According to r2SCAN, P substituting for Ge (site 1 of 3) in Ge3Si3C4 [Imm2] (1 in 15) has a density of states within about 0.4 eV of the Fermi level of 0.150 states/eV per atom.

At the HSE06 level, the point defect V_Au⁰ (site 2 of 2) in Ba2Au3Cu [Fmmm] (36-atom cell) shows a density of states within about 0.4 eV of the Fermi level of 0.336 states/eV per atom.

According to r²SCAN+SOC, the point defect H_i⁰ in BaRh2B2 [I4/mmm] (25-atom cell) has a density of states within about 0.4 eV of the Fermi level of 0.282 states/eV per atom.

At the r2SCAN level, the point defect Ge_C (next to 3 Ta and 3 Ti) in Ta3Ti2V2C7 [R-3m] (14.3% Ge) shows a density of states within about 0.4 eV of the Fermi level of 0.413 states/eV per atom.

According to r2SCAN, the point defect I_Cl⁰ (site 2 of 3) in VCl2I [Amm2] (32-atom cell) has a density of states within about 0.4 eV of the Fermi level of 0.398 states/eV per atom, a spin polarisation near the Fermi level of 96.93 %, a net spin moment of the cell of 16 μB and a largest spin moment on one atom of 1.890 μB.

At the r²SCAN+SOC level, the point defect Ta_V (site 2 of 2) in V4InC2Sb [P-6m2] (1 in 16) shows a density of states within about 0.4 eV of the Fermi level of 0.723 states/eV per atom.

At the r²SCAN+rVV10 level, Mo2AlSiGe2 [Amm2] shows a density of states within about 0.4 eV of the Fermi level of 0.380 states/eV per atom and an energy of mixing from MoAlGe and MoSiGe in the I4mm structure of -13.10 meV/atom.

At the LDA level, Rh2NiAl3 [P4/mmm] shows a density of states within about 0.4 eV of the Fermi level of 0.377 states/eV per atom.

At the HSE06 level, a neutral O interstitial in Ti3PtSe6 [R-3] (30-atom cell) (remark: doubtful: the average over energy may be far from the value at the Fermi level itself, and can even change the other way) shows a density of states within about 0.4 eV of the Fermi level of 0.325 states/eV per atom.

At the HSE06 level, Y2RhGa3 [P6_3/mmc] shows a density of states within about 0.4 eV of the Fermi level of 0.427 states/eV per atom.

According to v2-sregTM, the point defect V_Ag⁰ (next to 4 Ag and 8 Al) in Ag4Al5 [C2/m] (27-atom cell) has a density of states within about 0.4 eV of the Fermi level of 0.312 states/eV per atom.

At the HSE06 level, the point defect S_P in LaTiPO [P4/nmm] (1 in 8) shows a density of states within about 0.4 eV of the Fermi level of 0.305 states/eV per atom.

At the BEEF-vdW level, Y2PtNi3Si4 [P-4m2] shows a density of states within about 0.4 eV of the Fermi level of 0.473 states/eV per atom.

According to r2SCAN, Ag substituting for Ni in Tb2NiAs2 [P63/mmc] (1 in 6) has a density of states within about 0.4 eV of the Fermi level of 0.891 states/eV per atom, a spin polarisation near the Fermi level of -64.86 %, a net spin moment of the cell of 72.81 μB and a largest spin moment on one atom of 5.995 μB.

According to r2SCAN, the point defect Ge_Si in C54 TiSi2 [Fddd] (1 in 24) has a density of states within about 0.4 eV of the Fermi level of 0.348 states/eV per atom.

At the MS1 level, the point defect V_N⁰ (site 3 of 4) in ordered Hf1.5Zr1.5NbN4 [C2/m] (48-atom cell) shows a density of states within about 0.4 eV of the Fermi level of 0.328 states/eV per atom.